First-principles data

r²SCAN+SOC predicts that BaMg2Ge2 [I4/mmm] (remark: doubtful: it includes the strain energy of another functional's geometry) has a ΔE_f of -0.56 eV per atom.
PBEsol predicts that Ag2NiO2 [R-3m] has a near-Fermi-level density of states (DOS, window half-width ≈ 0.4 eV) of 0.480 states/eV per atom and a highest spin moment of any atom of 0.427 μ_B.
PBEsol+DMFT predicts that SrMn2Sb2 [P-3m1] has a largest persistent d-electron local moment in the paramagnet of 4.743 μ_B and a maximum instantaneous local moment of a d shell of 4.771 μ_B.
r2SCAN gives neutral Li_i in Sr2CdTeO6 [C2/m] (supercell size: 30 atoms, reference: pure elements) an E_f of 0.78 eV.
PBEsol gives As_Te in Cd3HgSe2Te2 [Amm2] (sublattice concentration 1/8) a substitution energy of 1.28 eV.
sX-LDA gives Ni_Al in LiCd2AlSe4 [I-4] (sublattice concentration 1/5) a total spin magnetic moment of the cell of 3 μ_B.
HSE06 gives neutral Vac_Te (site 1 of 4) in Cd3ZnTe4 [Pmc2_1] (32-atom simulation cell) a computed max. energy gap near E_F of 1.391 eV and a computed occupied-unoccupied gap of 1.391 eV.
r2SCAN gives Pb_Bi in IrBiS [Pca2_1] (sublattice concentration 1/8) a unit-cell edge length a of 6.197 Å, a cell parameter along the b axis of 6.169 Å, a lattice parameter c of 6.204 Å, an average bond length at the dopant site (4 nearest neighbors) of 2.716 Å and a per-atom volume change ΔV/V_0 of -0.137 %.
SOGGA predicts that CaCu4P2(001) surface [P4_2/mnm] (film 9.4 angstroms in thickness) (remark: doubtful: it includes the strain energy of another functional's geometry) has a surface energy of 1.34 J m-2.
PBEsol predicts that the (100) surface of NpOSe [P4/nmm] (5.7 Å film) (remark: doubtful) has an electron work function of 4.43 eV.
r2SCAN predicts that Ni_Co (site 3 of 3) in Co3PtAl4 [P4/mmm] (sublattice concentration 1/12) has a unit-cell edge length a of 3.976 Å, a lattice parameter c of 6.130 Å, an average bond length at the dopant site (8 nearest neighbors) of 2.468 Å and a per-atom volume change ΔV/V_0 of 0.266 %.
SOGGA gives Al_Zn in Zn4SnGeO8 [I-4m2] (sublattice concentration 1/8) a substitution energy of -3.01 eV.